DFT results

| crystal | symmetry | theory | modulus of rigidity [GPa] | E-modulus [GPa] |
|---|---|---|---|---|
| Bi3ScS6 | #148 | r²SCAN+rVV10 | 16 | 44 |
| rhodonite (MnSiO3) | P-1 | r²SCAN+U | 45 | 118 |